Calculated properties

## β-Si3N4(0001) with surface group densities of 6.0 nm⁻² for NH2 and 6.0 nm⁻² for NH, etch step (*N)2(*NH)SiCl + HF(g) + H2O(g) → (*N)2SiClF···*NH2 + H2O(g) (HF adding across the Si-N back bond (to *NH), with H2O as the proton's relay), simulation box with 1.50 nm² in-plane area
r2SCAN+rVV10 results
remark: this method missed its lab check on barriers
E(TS) − E(adsorbed reactants): 1.73 eV
relative TS energy (separated reactants = 0): 0.25 eV
backward barrier from a reaction intermediate: 1.06 eV

## amorphous La2Hf2O7, reaction La-O + H2O → La-OH + H-O of one molecule with one La-O bond, at one 2.5 Å bond picked for a low product, with the attacked La bonded to 7 O, and the leaving O to 2 Hf and 1 La at angles of 105° and 108° to the bond
PBE0-D3(BJ) on r2SCAN+rVV10 geometries results
remark: barely checked against measurements; a learned potential made the glass; other bonds change too; probably about 0.2 eV too low, to judge by coupled cluster on molecules; the search is unsure in glasses with a metal; next to no barrier is left with zero-point energy; the attacked bond doesn't fully break
E_TS − E(lowest state of the molecule beside the bond): 0.15 eV

## otherwise clean Si(111)-2×2 with adatoms, reaction Br* + H* → HBr(g) (recombinative desorption) at an adatom and the nearest rest atom (Ge-Br and Ge-H), 1.54 nm² cell
rev-vdW-DF2//r2SCAN+rVV10 results
remark: r2SCAN+rVV10 missed its lab check on barriers; no saddle was found
activation energy E_a: 1.58 eV

## otherwise H-covered AlN(0001), reaction B(C2H5)3(g) + NH2* → NH(B(C2H5)2)* + C2H6(g) (exchange with a surface group; the two bonds swap partners) at a surface Al atom, H on three top atoms in four, a neighbouring Al bears H, 1.00 nm² cell
rev-vdW-DF2//r2SCAN+rVV10 results
remark: not checked against measurements; the surface rearranged as it relaxed
E(TS) − E(adsorbed reactants): 1.43 eV
relative energy of the TS (separated reactants = 0): 0.64 eV
reverse activation energy relative to the adsorbed products: 2.16 eV
overall barrier for reaction and desorption, taken as the largest uphill energy difference from any earlier to any later state: 1.43 eV

## α-cristobalite SiO2(101) at 4.9 NH2/nm², etch step (*O)SiF3 + HF(g) → *OH + SiF4(g) (HF breaking the last Si-O back bond; once the site has reacted with 2 HF), simulation box with 1.63 nm² in-plane area
HSE06-D3(BJ)//r2SCAN+rVV10 results
remark: r2SCAN+rVV10 missed its lab check on barriers; the surface is metastable, as it has a lower form
E(TS) − E(adsorbed reactants): 1.29 eV
relative TS energy (separated reactants = 0): 0.58 eV
reverse activation energy relative to the adsorbed products: 0.78 eV

## otherwise H-covered Ge(001)-2×1, reaction Br* + H* → HBr(g) (recombinative desorption) at facing atoms of two dimer rows (Ge-Br and Ge-H), 2.56 nm² cell
r2SCAN+rVV10 results
remark: this method missed its lab check on barriers; a spin crossing wasn't calculated
barrier height: 2.27 eV

## otherwise clean Si(001)-2×1 with its in-plane lattice constant strained by −1.5%, reaction SiH2Cl* → SiH2* + Cl* (decomposition of an adsorbed fragment; the group's Cl moves to a surface Si atom that is three or more bonds from its site, and its Si atom bonds to a surface Si atom that is two bonds from its site) at the two atoms of one dimer (Si-SiH2Cl and Si-Cl), slab model with a 2.29 nm² lateral cell
HSE06-D3(BJ)//r2SCAN+rVV10 results
remark: r2SCAN+rVV10 missed its lab check on barriers; a state with two lone dangling bonds may have a lower, spin-polarized form; the reference surface relaxed to a lower form
barrier height: 0.45 eV
energy barrier of the reverse step: 0.91 eV

## 4H-SiC(0001) surface with each topmost Si atom terminated by one H atom, etch step (*C)3Si• + SF6(g) → (*C)3SiF + SF5(g) (the dangling bond taking F from SF6), simulation box with 0.98 nm² in-plane area
r2SCAN+rVV10 results
remark: this method missed its lab check on barriers; on the hexagonally stacked one of this polytype's two terraces; semilocal DFT tends to lower or remove radicals' barriers
E(TS) − E(adsorbed reactants): 0.18 eV
relative TS energy (separated reactants = 0): 0.03 eV
reverse activation energy relative to the adsorbed products: 2.63 eV
overall reaction barrier, taken as the greatest climb from any state to a later one on the energy profile including desorption: 0.26 eV

## hydroxylated rutile SnO2(110), with 4.7 terminal OH and 4.7 bridging OH per nm², etch step *Sn + *OH + HF(g) + HF(g) → *Sn-F + HF(g) + H2O(g) (HF turning OH into H2O, with a second HF as the proton's relay), simulation box with 1.29 nm² in-plane area
HSE06-D3(BJ)//r2SCAN+rVV10 results
remark: not checked against measurements; sensitive to the slab's thickness
E(TS) − E(adsorbed reactants): 0.89 eV
relative TS energy (separated reactants = 0): -0.28 eV
reverse activation energy relative to the adsorbed products: 1.09 eV
overall reaction barrier, taken as the greatest climb from any state to a later one on the energy profile including desorption: 1.19 eV

## bare amorphous Al2O3 surface, ligand transfer O* + COCl2 → O-COCl* + Cl*, which hands Cl to a top Al atom (originally bonded to 3 O), periodic surface cell, 1.11 nm² in area
rev-vdW-DF2//r2SCAN+rVV10 results
remark: not checked against measurements; a higher saddle may lie on the way; one patch of a glass that a learned potential made; the ligand ends on another atom; the saddle covers only a later part of the step
forward activation barrier starting from the adsorbed reactant: 0.52 eV
transition-state energy vs. reactants at infinite separation: -0.78 eV

## bare Cu(111), reaction ZnEt* → Zn* + Et* (further dissociation; following ZnEt2 → ZnEt* + Et*; the grafted Zn is bonded to three Cu of the surface), 0.88 nm² cell
rev-vdW-DF2//r2SCAN+rVV10 results
remark: not checked against measurements; other bonds change too
barrier height: 0.97 eV
energy barrier of the reverse step: 0.29 eV

## bare Ir(111), reaction F* + SiMe3* → SiMe3F (ligand's removal by a reducing agent's fragment; following SiMe3F → SiMe3* + F*; the grafted Si is bonded to one Ir of the surface), 1.02 nm² cell
rev-vdW-DF2//r2SCAN+rVV10 results
remark: not checked against measurements
barrier height: 0.55 eV

## surface-fluorinated monoclinic HfO2(-111) (F coverage: 18.3 atoms/nm²), ligand transfer F* + SnCl2 → Cl* + SnFCl, which hands Cl to a top Hf atom (originally bonded to 5 F and 3 O), periodic surface cell, 1.31 nm² in area
HSE06-D3(BJ)//r2SCAN+rVV10 results
remark: r2SCAN+rVV10 missed its lab check on barriers; a lower path may exist; the barrier may be largely the molecule's release from another site; the products lie above the transition state; the saddle covers only part of the step; the starting site has a lower form; the surface is metastable, as it has a lower form
forward activation barrier starting from the adsorbed reactant: 0.91 eV
transition-state energy vs. reactants at infinite separation: -0.37 eV

## ZnF2(110) with one added ZnF2 unit, ligand transfer F* + SiCl4 → Cl* + SiFCl3, which hands Cl to the added Zn atom (originally bonded to 5 F), periodic surface cell, 1.65 nm² in area
ωB97M-V//r2SCAN+rVV10 results
remark: r2SCAN+rVV10 missed its lab check on barriers; a barrierless path may exist
forward activation barrier starting from the adsorbed reactant: 0.12 eV
transition-state energy vs. reactants at infinite separation: -0.61 eV
reverse activation energy from the adsorbed products: 0.80 eV

## amorphous MgSiO3, reaction Si-O + H2 → Si-H + H-O of one molecule with one Si-O bond, at the bond with the lowest transition state found
r2SCAN+rVV10 results
remark: barely checked against measurements; a learned potential made the glass; probably about 0.2 eV too low, to judge by coupled cluster on molecules; the search is unsure in glasses with a metal
E_TS − E(lowest state of the molecule beside the bond): 1.49 eV

## clean (101) facet of anatase TiO2, reaction ZnEt* → Zn* + Et* (further dissociation; following ZnEt2 → ZnEt* + Et*; the grafted Zn is bonded to two O of the surface), slab model with a 1.16 nm² lateral cell
ωB97M-V//r2SCAN+rVV10 results
remark: not checked against measurements; a lower path may exist
barrier height: 1.29 eV
energy barrier of the reverse step: 0.03 eV

## In2O3(111) (bixbyite, Ia-3, fluorinated surface, 3.4 F/nm²), ligand transfer F* + SiCl2(CH3)2 → Cl* + SiFCl(CH3)2, which hands Cl to a top In atom (originally bonded to 3 O and 3 F), periodic surface cell, 1.78 nm² in area
r2SCAN+rVV10 results
remark: this method missed its lab check on barriers; the reagent may bind far more strongly at the surface's O
forward activation barrier starting from the adsorbed reactant: 0.78 eV

## bare TiN(100), reaction WF6 → WF5* + F* (dissociative adsorption), 1.16 nm² cell
r2SCAN+rVV10 results
remark: this method missed its lab check on barriers; its electronic state is in doubt; the path was followed in a higher electronic state
surface reaction barrier from the adsorbed reactant, E_act: 0.54 eV
saddle-point energy relative to the separated reactants: -3.12 eV
energy barrier of the reverse step: 1.87 eV

## HfF4 (100), ligand transfer F* + SiI4 → I* + SiFI3, which hands I to a top Hf atom (originally bonded to 6 F), periodic surface cell, 1.52 nm² in area
HSE06-D3(BJ)//r2SCAN+rVV10 results
remark: r2SCAN+rVV10 missed its lab check on barriers
forward activation barrier starting from the adsorbed reactant: 0.96 eV
transition-state energy vs. reactants at infinite separation: 0.17 eV
reverse activation energy from the adsorbed products: 0.89 eV

## amorphous phase of ZnSnO3, reaction Zn-O + H2O → Zn-OH + H-O of one molecule with one Zn-O bond, at one 1.98 Å bond picked for a low product, with the attacked Zn bonded to 5 O, and the leaving O to 2 Zn and 2 Sn at angles of 94°, 102° and 108° to the bond
PBE0-D3(BJ) on r2SCAN+rVV10 geometries results
remark: barely checked against measurements; a learned potential made the glass; other bonds change too; probably about 0.2 eV too low, to judge by coupled cluster on molecules; the search is unsure in glasses with a metal; includes the molecule's move from another atom, where it may react more easily; the attacked bond doesn't fully break
E_TS − E(lowest state of the molecule beside the bond): 1.73 eV

## otherwise clean GaN(10-10) surface, reaction N2H4(g) + C2H5* → N2H3* + C2H6(g) (exchange with a surface group; the molecule's H atom bonds to the surface group's C atom, and the rest of the molecule stays on the surface) at a surface Ga atom, neighbouring N site occupied by H, cell area 1.32 nm²
RPBE//r2SCAN+rVV10 results
remark: not checked against measurements
surface reaction barrier from the adsorbed reactant, E_act: 1.82 eV
saddle-point energy relative to the separated reactants: 0.61 eV
reverse activation energy from the adsorbed products: 0.93 eV

## amorphous hydrogenated silicon with 10 at.% hydrogen content (simulated as H12Si108), reaction Si-Si + HBr → Si-Br + H-Si of one molecule with one Si-Si bond, reaction at the bond whose TS lies lowest of those examined
PBE0-D3(BJ) on r2SCAN+rVV10 geometries results
remark: barely checked against measurements; a learned potential made the glass; probably about 0.2 eV too low, to judge by coupled cluster on molecules; the molecule may have easier ways to react; the attacked bond doesn't fully break
E_TS − E(lowest state of the molecule beside the bond): 0.41 eV

## clean InAs (110), reaction NH3(g) → NH2* + H* (dissociative adsorption; NH2 goes to the In atom and H to the As atom) at two bonded surface atoms (bare In and bare As), slab model with a 1.57 nm² lateral cell
RPBE//r2SCAN+rVV10 results
remark: r2SCAN+rVV10 missed its lab check on barriers
surface reaction barrier from the adsorbed reactant, E_act: 2.03 eV
saddle-point energy relative to the separated reactants: 1.41 eV
energy barrier of the reverse step: 0.41 eV

## amorphous phase of InGaZnO4, reaction In-O + H2 → In-H + H-O of one molecule with one In-O bond, reaction at the bond whose TS lies lowest of those examined
r2SCAN+rVV10 results
remark: barely checked against measurements; a learned potential made the glass; probably about 0.2 eV too low, to judge by coupled cluster on molecules; the search is unsure in glasses with a metal; reducing the cations instead may be far more favourable
E_TS − E(lowest state of the molecule beside the bond): 0.20 eV

## hydroxylated beta-Ga2O3 (010) surface with 5.8 terminal and 5.8 bridging OH groups per square nanometre, reaction O-Sn(tBu)(NMe2)2* + H2O → O-Sn(tBu)(NMe2)(OH)* + HNMe2 (co-reactant's ligand exchange; following O-H* + Sn(tBu)(NMe2)3 → O-Sn(tBu)(NMe2)2* + HNMe2; the grafted Sn is bonded to one O and one OH of the surface), slab model with a 1.37 nm² lateral cell
HSE06-D3(BJ)//r2SCAN+rVV10 results
remark: r2SCAN+rVV10 missed its lab check on barriers; a higher saddle may lie on the way; a lower path may exist; the barrier may be largely the molecule's release from another site
surface reaction barrier from the adsorbed reactant, E_act: 1.03 eV
saddle-point energy relative to the separated reactants: 0.30 eV
reverse activation energy from the adsorbed products: 0.39 eV

## amorphous As2Se3, reaction As-Se + HCl → As-Cl + H-Se of one molecule with one As-Se bond, at the bond with the lowest transition state found
r2SCAN+rVV10 results
remark: barely checked against measurements; a learned potential made the glass; probably about 0.2 eV too low, to judge by coupled cluster on molecules; the attacked bond doesn't fully break
E_TS − E(lowest state of the molecule beside the bond): 0.66 eV